{"compound": "In2MgSc", "space_group": "Cmcm", "method": "r2SCAN", "wavelength at the reflectance minimum [nm]": 480, "reflectance R(λ_dip) [%]": 54}
{"compound": "ordered Hf0.5Ti0.5Ni2Al", "space_group": "P4/mmm", "method": "r2SCAN", "wavelength at the reflectance minimum [nm]": 710, "reflectance R(λ_dip) [%]": 35}
{"compound": "Y5SbS5", "space_group": "C2/m", "method": "r2SCAN+rVV10", "wavelength at the reflectance minimum [nm]": 680, "reflectance R(λ_dip) [%]": 5}
{"compound": "cubic germanium monoselenide", "method": "r2SCAN", "wavelength at the reflectance minimum [nm]": 420, "reflectance R(λ_dip) [%]": 66}
{"compound": "TaTeS", "space_group": "P21/m", "method": "r2SCAN+rVV10", "wavelength at the reflectance minimum [nm]": 460, "reflectance R(λ_dip) [%]": 30}
{"compound": "B2 YAu", "space_group": "Pm-3m", "method": "r2SCAN", "wavelength at the reflectance minimum [nm]": 430, "reflectance R(λ_dip) [%]": 29}
{"compound": "AuZnGe", "space_group": "F-43m", "method": "r2SCAN", "wavelength at the reflectance minimum [nm]": 570, "reflectance R(λ_dip) [%]": 46}
{"compound": "InAuCa2", "space_group": "P4/mmm", "method": "r2SCAN", "wavelength at the reflectance minimum [nm]": 460, "reflectance R(λ_dip) [%]": 43}
{"compound": "HfRuIn5", "space_group": "P4/mmm", "method": "r2SCAN", "wavelength at the reflectance minimum [nm]": 500, "reflectance R(λ_dip) [%]": 46}
{"compound": "AgLa5Te4", "space_group": "Immm", "method": "r2SCAN+rVV10", "wavelength at the reflectance minimum [nm]": 570, "reflectance R(λ_dip) [%]": 19}
{"compound": "Ag3Br4", "space_group": "I41/amd", "method": "r2SCAN+rVV10", "wavelength at the reflectance minimum [nm]": 570, "reflectance R(λ_dip) [%]": 7}
{"compound": "SnPd2Y2", "space_group": "P4/mbm", "method": "r2SCAN", "wavelength at the reflectance minimum [nm]": 540, "reflectance R(λ_dip) [%]": 47}
{"compound": "Ga3RuCa3Ge2", "space_group": "P-62m", "method": "r2SCAN", "wavelength at the reflectance minimum [nm]": 700, "reflectance R(λ_dip) [%]": 43}
{"compound": "InMg3Se4", "space_group": "P-43m", "method": "r2SCAN+rVV10", "wavelength at the reflectance minimum [nm]": 660, "reflectance R(λ_dip) [%]": 11}
{"compound": "Zn17MgCa", "space_group": "R3m", "method": "r2SCAN", "wavelength at the reflectance minimum [nm]": 720, "reflectance R(λ_dip) [%]": 72}
{"compound": "GaFe6Ti", "space_group": "Cmmm", "method": "r2SCAN", "wavelength at the reflectance minimum [nm]": 470, "reflectance R(λ_dip) [%]": 50}